amorphous In-Ga-O with In:Ga = 2:1, In atom (bonded to 6 O; 3.59 Å from the defect) at interstitial H (charge +1; as a hydroxyl; nearest metals In at 2.6 Å, In at 2.8 Å, In at 2.8 Å, Ga at 3.3 Å and In at 3.6 Å)
functional: HSE06 on r2SCAN geometries
remark: such values missed their lab check, which had only other elements; a learned potential made the glass
¹¹⁵In quadrupolar coupling constant C_Q: 162 MHz

glassy In2O3, In atom (bonded to 5 O; 3.86 Å from the defect) at interstitial H (charge -1; as H on metal; nearest metals In at 1.9 Å, In at 2.0 Å, In at 2.8 Å, In at 3.3 Å and In at 3.6 Å)
functional: HSE06 on r2SCAN geometries
remark: such values missed their lab check, which had only other elements; a learned potential made the glass; usually not the lowest form at this charge
¹¹⁵In quadrupolar coupling constant C_Q: 98 MHz